Formula & Symmetry & Functional & Result \\
\hline
Cu2TeSe & P4mm & r²SCAN+rVV10 & least plasma energy over polarisations 4.18 eV; share of sunlight that a flat surface absorbs 38 %; plasmonic quality −ε1/ε2 at 633 nm 3.56; reflectance at 633 nm 83 % \\
Na$_2$Pt$_2$B & #127 & r²SCAN & least plasma energy over polarisations 3.76 eV; share of sunlight that a flat surface absorbs 59 %; plasmonic quality −ε1/ε2 at 633 nm 0.00; reflectance at 633 nm 21 %; transmittance of daylight through a film 10 nm thick 59 %; contrast of the reflectance between polarisations at 633 nm 22 points \\